Simulation summary

According to DFT (r2SCAN), an electron trapped by its own lattice distortion in Ca2 O7 V2 (space group C2/m, no. 12) has a self-trapping energy EST of 0.57 eV, a level position below the CBM of 1.36 eV, a structural distortion energy ΔE_dist of 0.79 eV and a barrier height for site-to-site hopping of 0.24 eV. According to DFT (r2SCAN), a (110) slab of Ni3 Pt1 (space group Pmmm, no. 47) (Ni3 Pt1-terminated, with Ni3 Pt1 beneath) has a magnetic moment within the atomic spheres of the uppermost Ni atoms of 0.95 μ_B and a magnetic moment within the atomic spheres of the uppermost Pt atoms of 0.31 μ_B. According to r2SCAN+rVV10 with HSE06 band edges, Si substituting for Al (SiAl) in Al1 In1 Te3 (space group Cc, no. 9) has a (0/+1) thermodynamic transition level above the valence band edge of 1.17 eV, a donor ionization energy (0/+1) of 0.44 eV, an acceptor ionization energy (−1/0) of 1.24 eV and a (−1/0) thermodynamic transition level below the conduction band edge of 0.36 eV. At the r2SCAN+U level, Cr1 O6 Sc1 Sr3 (space group R3̄c, no. 167) shows a total magnetic moment per atom of 0.00 Bohr magnetons per atom.